With revM11, we obtain for CoF6Pt (space group No. 148) a largest spin moment on one atom of 2.803 μB.
With HISS, we obtain for Se2Te2VZr (space group No. 156) a largest spin moment on one atom of 1.942 μB.
Calculations on Ruddlesden-Popper Fe2O6Sr3 (space group No. 139) (shear strain of +3% between the [001] and [110] directions) with HISS (remark: not the ground state) yield a largest spin moment on one atom of 4.069 μB.
With mBEEF, we obtain for AuCrS2 (space group No. 166) (under biaxial strain of -1% in the (10-10) plane) a largest spin moment on one atom of 3.061 μB.